We ran HSE06 on r²SCAN geometries on an In atom (neighbours O at 2.07, 2.13, 2.14, 2.31, 2.40 and 2.44 Å; nearest metal In at 3.11 Å; 4.79 Å from the defect) at an O vacancy (charge +1; the missing O was bonded to 3 In; nearest metals In at 2.0 Å, In at 2.0 Å, In at 2.4 Å, Ga at 3.2 Å and In at 3.5 Å) in a-In-Ga-O (cation ratio In:Ga = 1:1) (remark: not checked against measurements; a learned potential made the glass; this method's Ga and In couplings were 30 to 70% too small in two measured radicals; the isotropic part lacks core polarization; this form is never the stable one in HSE06) and found that its isotropic ¹¹⁵In hyperfine coupling is 109 MHz, its principal ¹¹⁵In hyperfine value (smallest in size) is 104 MHz, its principal ¹¹⁵In hyperfine value (middle in size) is 104 MHz and its principal ¹¹⁵In hyperfine value (largest in size) is 118 MHz.

When a complex of In on a lattice site and B on a lattice site (In(Si)–B(Si)) in c-Si (global-minimum configuration found for each charge state) is calculated with r²SCAN, the lowest principal value of the elastic dipole (positive if it expands the crystal) (charge -1, Fermi level at the valence band top) is -6.2 eV, the middle principal value of the elastic dipole (positive if it expands the crystal) (charge -1, Fermi level at the valence band top) is -1.4 eV and the highest principal value of the elastic dipole (positive if it expands the crystal) (charge -1, Fermi level at the valence band top) is -1.4 eV.

When one triplet O2 molecule in amorphous hydrogenated silicon carbonitride (a-SiCN:H) containing 21 at.% hydrogen (Si46N32C26H28 model) (site: bottleneck of one cell, ring atoms: 11 Si, 7 C, 4 N, center to nearest atom of undisturbed glass: 1.83 Å, closest contact: O–H 1.95 Å) is calculated with r²SCAN+rVV10 (remark: the glass is a bond-switching model; the search can miss sites where the gas takes an electron or reacts; for the intact gas, which may also react with the glass), the length of the hop over the barrier is 5.5 Å, the largest net move of an atom of the glass in the hop over the barrier is 0.1 Å, the barrier of that single hop from its shallower side (at coarser settings) is 0.46 eV and the barrier of that single hop from its deeper side (at coarser settings) is 0.55 eV.

When a C atom (bonded to O and 2 C; C-O 1.25 Å, C-C 1.39 to 1.54 Å) of intact adsorbed hexafluoroacetylacetone (enol) on a-Al2O3 functionalized with OH at 7.2 groups/nm² (θ = 0.90 nm⁻²) is calculated with PBEsol ΔSCF on r²SCAN+rVV10 geometries (remark: its lab check passed, but had no case like this; one small patch, and a learned potential made the glass; the surface is metastable, as it has a lower form; less sure, as electrons probably drifted into a level that the hole pulls down), the core-level C 1s binding energy (from the vacuum level of the adsorbate-free surface, calibrated to one measured line) is 292.83 eV.

We ran r²SCAN+rVV10 on Al0.67Sc0.33N (wurtzite), Zn content 8.33% and Si content 8.33% of cation sites (0 GPa, Al24Sc16Si4Zn4N48 quasirandom supercell, single configuration) (remark: not checked against measurements) and found that its lattice constant a is 3.255 Å and its lattice constant c is 5.019 Å.

When gaseous MoCp(NH2) (name: amido(cyclopentadienyl)molybdenum) is calculated with CCSD(T)//ωB97X-D3(BJ) (remark: not checked against measurements), the vertical ionization energy is 6.22 eV and the adiabatic ionization energy is 6.05 eV.

When interstitial Al (Al(i)) in Al3Hf (I4/mmm, no. 139) (Al-Al split interstitial at an Al site, axis close to ⟨001⟩, Al3Ti-type (D0_22) structure) is calculated with PBEsol + dilute-defect thermodynamics (remark: not checked against measurements), the effective (Arrhenius) formation energy at 300 °C (stoichiometric crystal) is 1.07 eV, the effective (Arrhenius) formation energy at 300 °C (0.2 at.% excess Al) is 0.58 eV and the effective (Arrhenius) formation energy at 300 °C (0.2 at.% excess Hf) is 1.33 eV.

We ran r²SCAN + a Boltzmann size-effect model on ZrP (Fm-3m) (averaged over orientations, single crystal with fully diffuse surfaces) (remark: not checked against measurements; its bulk resistivity comes from a calculation that missed its lab check) and found that its thin-film resistivity at 295 K (5 nm thick) is 37.2 μΩ cm, its thin-film resistivity at 295 K (10 nm thick) is 32.2 μΩ cm, its thin-film resistivity at 295 K (20 nm thick) is 29.8 μΩ cm and its thin-film resistivity at 295 K (50 nm thick) is 28.5 μΩ cm.

We ran r²SCAN+rVV10 on the reaction Co(CO)3(NO) → O* + C3CoNO3* on bare Cu(111) slab (0.88 nm² surface unit cell) (remark: not checked against measurements) and found that its reaction energy (from the separated reactants to the adsorbed products, with the surface annealed) is -2.06 eV.

When Y2Rh3Sn5 (Cmc21, no. 36) (after r2SCAN structural relaxation, unit cell with a < c < b) is calculated with r²SCAN with spin–orbit coupling + Boltzmann transport with a constant mean free path (remark: the same calculation in r2SCAN missed its lab check; so anisotropic that a polycrystal's value can lie far from the mean), the apparent carrier density from the size of the mean Hall coefficient at 295 K is 1.03 ×10²² cm⁻³ and the Hall mobility at 295 K per nm of mean free path is 2.61 cm²/(V s).

We ran r²SCAN+rVV10 on a surface Ru atom (bonded to 9 Ru, and to O of the adsorbate; 1.2 Å below the adsorbate-free surface's top heavy atom) beside reacted N2O (split into N2 (on Ru) and O (on Ru)) on Ru(0001), with a quarter layer of O in hcp hollows (2×2) (coverage 0.99 per nm²) (remark: other products may be lower) and found that its shortest bond length Ru-Ru is 2.59 Å, its longest bond length Ru-Ru is 2.75 Å and its bond length Ru-O (to the adsorbate) is 1.96 Å.

When an In atom (bonded to 6 O; 2.62 Å from the defect) at interstitial H (charge -1; as a hydroxyl; nearest metals In at 2.6 Å, Zn at 2.6 Å, In at 2.6 Å, In at 2.6 Å and Zn at 2.7 Å) in non-crystalline In–Ga–Zn oxide with [In]:[Ga]:[Zn] = 2:1:1 is calculated with LAK on r²SCAN geometries (remark: such values missed their lab check, which had only other elements; a learned potential made the glass; it may ionize in a larger cell; metals trap two of the electrons, and in HSE06 such forms are almost never as stable as charge +1), the quadrupole coupling C_Q of ¹¹⁵In is 183 MHz.

When an O atom (bonded to 2 In, 1 Ga and 1 Zn; 2.62 Å from the defect) at interstitial H (charge -1; as a hydroxyl; nearest metals Zn at 2.4 Å, Ga at 2.4 Å, Zn at 2.5 Å, In at 2.7 Å and In at 2.8 Å) in amorphous InGaZnO4 (a-InGaZnO4) is calculated with r²SCAN (remark: not checked against measurements; a learned potential made the glass; metals trap two of the electrons, and in HSE06 such forms are almost never as stable as charge +1; without the cell's charged background, about 0.2 eV higher per unit of positive charge; with the core hole its sign may differ), the initial-state O 1s binding-energy shift (relative to its element's mean in the defect-free film) is 0.23 eV and the initial-state O 1s binding-energy shift (relative to the same atom without the defect) is 0.03 eV.

We ran ωB97M-V//ωB97X-D3(BJ) on the dissociation of an isolated SnCl2Br2 molecule into SnClBr2 and Cl⁻ upon capture of a free electron (remark: not checked against measurements) and found that its thermochemical threshold energy at 0 K is -0.08 eV.

When C on O's site in monoclinic HfO2 (P21/c) (charge -1, spin 1/2, on the O site with 4 Hf at a mean 2.20 Å, about C1 symmetry, nucleus: O with 4 Hf at 2.15 to 2.22 Å, 2.69 Å from the atom with the most spin) is calculated with r²SCAN on HSE06 geometries (remark: this charge is never the stable one; in a test radical the isotropic part was over 25% off the all-electron value), the isotropic ¹⁷O hyperfine coupling a is -11.8 MHz and the axial ¹⁷O hyperfine coupling b (A∥ = a + 2b) is -5.22 MHz.

We ran r²SCAN on N at a vacancy trap on the Si sublattice of Pd2Si (P-62m, no. 189) (the lowest of the inequivalent Si sites, N next to 1 Si and 3 Pd, host Si displaced off the lattice sites) (remark: not checked against measurements; the whole cell distorts, so it may depend much on the cell's size) and found that its binding energy of interstitial N to the vacancy (positive if they attract, without zero-point energy) is 0.62 eV and its binding energy of interstitial N to the vacancy (positive if they attract, with zero-point energy) is 0.61 eV.